formula	symmetry	system	functional	result
Pt2B	P6_3/mmc	Hf(Pt), with 2.78% hafnium	DFT (PBEsol)	electronic density of states near the Fermi level (within about 0.4 eV) 0.462 states/eV per atom
La8As3P3N	R-3m	neutral La vacancy (5-fold site), 30-atom cell	r2SCAN+SOC	electronic density of states near the Fermi level (within about 0.4 eV) 0.410 states/eV per atom
ZnAg2GeTe4	I-42m	-	DFT (LDA)	electronic density of states near the Fermi level (within about 0.4 eV) 0.253 states/eV per atom
Al2CrHf3C2	P3m1	neutral N(i), 32-atom simulation cell	mBEEF	electronic density of states near the Fermi level (within about 0.4 eV) 0.346 states/eV per atom; spin polarization near the Fermi level 2.09 %; net spin magnetisation per cell 7.546 Bohr magnetons; largest local spin magnetic moment μ_spin 2.357 Bohr magnetons